Simulation summary

LAK ΔSCF on r2SCAN geometries run on amorphous multicomponent oxide with In, Ga and Zn cations in a mole ratio of 1:3:6, Zn atom (with a share of the trapped electrons; neighbours O at 1.95, 2.01 and 2.04 Å; nearest metal In at 2.60 Å; 4.8 Å from the defect) at interstitial H (charge -1; as a hydroxyl; nearest metals Ga at 2.5 Å, Zn at 2.7 Å, Ga at 2.8 Å, Zn at 2.9 Å and In at 2.9 Å) (remark: not checked against measurements; a learned potential made the glass; metals trap two of the electrons, and in HSE06 such forms are almost never as stable as charge +1; includes a lasting rearrangement of the glass; without the cell's charged background, about 0.2 eV higher per unit of positive charge) finished: Zn 2p core-level binding energy shift relative to the Zn average in the defect-free film = -0.02 eV
HSE06 run on tetragonal GeO₂, Ir_Ge, charge +1, spin 1, about D2h symmetry, nucleus: Ge with 6 O at 1.85 to 1.92 Å, 2.94 Å from the atom with the most spin, mean of 2 alike finished: ⁷³Ge NQCC (eQV_zz/h) = 21.0 MHz, quadrupole asymmetry parameter = 0.79, net spin within the atom's Voronoi cell = -0.003 electrons, spin-up minus spin-down s occupation in the atom's PAW sphere = -0.002 electrons, p contribution to the site's PAW-sphere spin magnetisation = -0.002 electrons
PBEsol run on zinc-blende phase of Al₀.₇₅Sc₀.₂₅N in which silicon substitutes for 2.08% of the cations and carbon for 2.08% of the anions, stress-free, one quasi-random Al35Sc12SiCN47 cell (remark: not checked against measurements) finished: relative energy with respect to the wurtzite phase = 88.6 meV per formula unit
DD-r2SCAN run on diamond cubic Si in Fd-3m, Pt on Si's site next to interstitial C, net spin 1 μB at charge +1 and 0 μB at charge 0, in a metastable form at charge 0 (remark: the same atoms are lower as another defect; a lower electronic state was found; such values missed their lab check) finished: vertical emission energy for radiative electron capture at charge state +1 = 0.65 eV, vertical defect-to-conduction-band transition energy, initial charge 0 = 0.82 eV, classical (Franck-Condon) emission energy for radiative hole capture at charge 0 = 0.33 eV, vertical photoionization energy for hole emission from charge state +1 = 0.49 eV
r2SCAN+rVV10 run on intact C-O bond near the SiO₂/4H-SiC interface on the (11̄00) face, 0.4 Å into the amorphous SiO2 from interface 1, total charge 0, reaction: C-O + H2O → C-OH + H-O (remark: one path at one site in one model; may include a change elsewhere in the stack; the products have a lower arrangement; not checked against measurements) finished: energy of the final state with respect to the neutral site plus free H₂O = 0.67 eV
harmonic transition-state theory on r2SCAN+rVV10//rev-vdW-DF2 run on reaction AlH2* + CuI* → AlH2I* + Cu* on Cu(111) (remark: the same calculation in rev-vdW-DF2 missed its lab check on barriers) finished: base-10 logarithm of the per-site forward rate constant in s⁻¹ at 200 °C and unit coverages = 10.9, base-10 logarithm of the per-site forward rate constant in s⁻¹ at 300 °C and unit coverages = 11.2, base-10 logarithm of the per-site forward rate constant in s⁻¹ at 400 °C and unit coverages = 11.4, common logarithm of the rate constant of the back reaction in s⁻¹ per site, at 300 °C and unit coverages = 11.9
PBEsol ΔSCF on r2SCAN+rVV10 geometries run on uncovered (110) face of molybdenum, C atom (bonded to H and 2 C, and to 3 Mo of the surface) of intact adsorbed MgCp2, coverage 0.89 per nm² (remark: its lab check passed, but had no case like this; partly dissociated, with a bond stretched by over 18%) finished: C 1s core-level binding energy (CLBE, Fermi-level reference, aligned to one measured peak) = 285.08 eV
r2SCAN run on Si₂N₂O in Cmc2₁, O_N, net spin 0 μB at charge +1 and 1 μB at charge 0 (remark: one charge is never the lowest (negative U); such energies were too low in their lab check) finished: vertical defect-to-conduction-band transition energy, initial charge 0 = 4.62 eV, classical (Franck-Condon) emission energy for radiative hole capture at charge 0 = 1.01 eV
HSE06 on r2SCAN+rVV10 geometries run on Sc-doped polar orthorhombic HfO₂ (Pca2₁) with Sc on 12.5% of cation sites and charge-compensating vacancies on 3.12% of O sites, (001) film at +2% biaxial strain, one quasi-random Hf28Sc4O62 cell, uniform polarization reversal with the polar and spacer layers swapping roles (remark: not checked against measurements; the path passes a structure below both polar states) finished: polarization switching barrier = 28.9 meV per formula unit
PBEsol run on Ti diffusion along the Σ5 (310)[001] symmetric tilt grain boundary in bcc W (remark: the same calculation in r2SCAN missed its lab check) finished: solute segregation energy from the preferred site in bulk tungsten (negative for binding) = 0.09 eV
LDA on r2SCAN+rVV10 geometries run on substitutional N_O defect at the (010) 180° domain wall of Pca2_1 HfO₂, with the tetragonal pattern reversed and the polar layers in register, which is locally Pbca, at -2% biaxial strain across the polar axis, charge -1, defect at (0.25, 0.75, 0.25) of the non-polar parent's cell, 3-fold O site, one defect per 52 Å² of wall (remark: not checked against measurements; uncorrected for its images' field, which can attract the wall) finished: E_bind (defect–wall, positive when attractive) = 0.033 eV, abs(E_domain 1 − E_domain 2) of the defect = 0.000 eV
r2SCAN with HSE06 band edges run on AlGa₃P₄ in P4̄3m, Ag_Al, an ordered alloy, in the growth that favours it most, with chemical potentials relative to the elements of 0 eV for Ag and -1.42 eV for Al (remark: not checked against measurements) finished: defect formation energy ΔHD,q (q = 0, EF = EV) = 2.29 eV, defect formation energy ΔHD,q (q = -1, EF = EV) = 2.85 eV, defect formation energy ΔHD,q (q = -2, EF = EV) = 3.90 eV, ΔHf (EF = E_VBM + Eg/2) = 1.61 eV
RPBE//rev-vdW-DF2 run on Si2Cl6 adsorbed on Sc/Si-terminated ScSi(010) (axes c < a < b) (remark: the same calculation in rev-vdW-DF2 missed its lab check on binding energies; some starts fell apart, so it may be short-lived) finished: Gibbs adsorption energy within the harmonic approximation at 200 °C and 10 Pa = -0.88 eV, Gibbs adsorption energy within the harmonic approximation at 300 °C and 10 Pa = -0.62 eV, Gibbs adsorption energy within the harmonic approximation at 400 °C and 10 Pa = -0.36 eV
rev-vdW-DF2 run on CH₃* → CH₂* + H* step on Al-terminated D0₂₃-ZrAl₃(110) (remark: this method missed its lab check) finished: forward activation barrier from the adsorbed reactant = 1.27 eV
r2SCAN on r2SCAN+rVV10 geometries run on hydroxylated hexagonal La2O3(0001), with 10.0 OH per nm², surface O atom (bonded to 3 La, and to Si of the adsorbate; 0.1 Å below the adsorbate-free surface's top heavy atom) beside reacted SiH2I2 (split into H2ISi (on O) and I (on La)), coverage 0.83 per nm² (remark: one of several forms of this termination; the surface is metastable, as it has a lower form; other products may be lower; a little less sure, as it converged slowly) finished: final-state Bader charge of O, including the core-hole charge = -0.90 e
HSE06 run on HfZrO4 in Pc, Pt on Hf's site, polar orthorhombic phase, Hf and Zr in alternate (001) planes, charge +1, spin 1/2, about C1 symmetry, nucleus: O with 2 Hf at 2.01 to 2.18 Å and 1 Zr at 2.16 Å, 2.76 Å from the atom with the most spin finished: smallest-magnitude principal value of the ¹⁷O hyperfine tensor = 0.16 MHz, oxygen-17 hyperfine interaction tensor eigenvalue with the middle absolute value = 0.20 MHz, largest-magnitude principal value of the ¹⁷O hyperfine tensor = -8.59 MHz, core-polarisation term of the isotropic ¹⁷O HFCC = 2.27 MHz
r2SCAN+rVV10 run on uncovered (0001) face of ruthenium, C atom (bonded to 3 C) of intact adsorbed Pt(MeCp)Me3, coverage 0.99 per nm² (remark: partly dissociated, with a bond stretched by over 18%; at best metastable, as a reacted form is lower) finished: length of the shortest carbon–carbon bond = 1.36 Å, largest bond length d(C–C) = 1.48 Å, height above the topmost non-hydrogen atom of the adsorbate-free surface = 3.0 Å
RPBE//rev-vdW-DF2 run on reaction Rh(C2H4)2(acac)* → Rh(C2H4)2* + acac* on Rh(111) precovered with 5.7 NH per nm², 1.57 nm² cell, acac: acetylacetonate (remark: the barrier may be far too high, as the path may not begin at the reactant's lowest pose; the reactant is unbound in this method, so this means little) finished: forward activation barrier from the adsorbed reactant = 2.67 eV
transition-state theory on r2SCAN+rVV10 run on single Sb atom adsorbed at an A-type, square-microfaceted step of Zn(0001) (remark: this method missed its lab check on barriers; only a scale, as the barrier is under 3 kT) finished: step-down rate per path via exchange with a step-edge atom at 100 °C = 1.4e+11 s⁻¹, step-down rate per path via exchange with a step-edge atom at 250 °C = 3.1e+11 s⁻¹, step-down rate per path via exchange with a step-edge atom at 400 °C = 4.8e+11 s⁻¹
BEEF-vdW on rev-vdW-DF2 geometries run on pristine (101̄0) face of AlN, ordered monolayer of the alcohol C12H26O (R-OH → RO* + H*, R = dodecyl, H* on a surface anion), 4.32 molecules per nm², 2 per cell (remark: not checked against measurements) finished: monolayer formation energy per molecule from the uncoated substrate and the vapor (negative values favorable) = -3.62 eV
HSE06 run on baddeleyite (ZrO₂), Ge_Zr–Mg_Zr pair, charge -1, spin 1/2, about C1 symmetry, nucleus: Mg with 6 O at 2.07 to 2.32 Å, part of the defect, 2.91 Å from the atom with the most spin (remark: this charge is never the stable one; the isotropic part lacks core polarization) finished: isotropic HFCC of magnesium-25 = 0.22 MHz, axial component b of the ²⁵Mg hyperfine tensor (A∥ = A_iso + 2b) = -0.17 MHz
r2SCAN+rVV10 run on Mg-doped polar orthorhombic HfO₂ (Pca2₁) with Mg on 6.25% of cation sites and charge-compensating vacancies on 3.12% of O sites, (001) film at -2% biaxial strain, one quasi-random Hf30Mg2O62 cell, uniform polarization reversal with oxygen crossing the cation planes, through Pbcm (remark: this method missed its lab check; real films switch at far lower fields) finished: intrinsic coercive field from the maximum slope of the switching path, forward = 25.5 MV/cm, theoretical intrinsic coercivity from the steepest slope of the polarization-reversal path, backward = 15.0 MV/cm
HSE06 run on α-Al₂O₃ in R3̄c, La_Al–Zr_Al pair, in its lowest form at each charge (remark: the supercell may bias an open shell's anisotropy; not checked against measurements) finished: variation in defect formation energy with Fermi level at the top of the valence band, charge state -1, isotropic volume change of -1.5% = 826 meV, variation in defect formation energy with Fermi level at the top of the valence band, charge state -1, isotropic volume change of +1.5% = -807 meV, E_form(ε_biax = -2%) − E_form(ε_biax = 0), (001) plane, q = -1, EF = EV = 1898 meV, E_form(ε_biax = +2%) − E_form(ε_biax = 0), (001) plane, q = -1, EF = EV = -2032 meV, change in defect formation energy at -1% strain under uniaxial stress along [100] for charge state -1, most favorable orientation, Fermi level at the VBM = 302 meV, change in defect formation energy at +1% strain under uniaxial stress along [100] for charge state -1, most favorable orientation, Fermi level at the VBM = -415 meV
PBEsol ΔSCF on r2SCAN+rVV10 geometries run on dried non-crystalline SiO₂ with strained, surface-exposed Si and free OH at an areal density of 1.4 nm⁻², N atom (bonded to 2 C and Zr) of intact adsorbed ZrCp(NMe2)3, coverage 0.69 per nm² (remark: not checked against measurements; one small patch, and a learned potential made the glass; the surface is metastable, as it has a lower form; partly dissociated, with a bond stretched by over 18%; at best metastable, as a reacted form is lower) finished: core-electron binding-energy shift, N 1s, relative to N bonded to 2 C and Zr in ZrCp(NMe2)3 gas, averaged over 3 such sites = 1.62 eV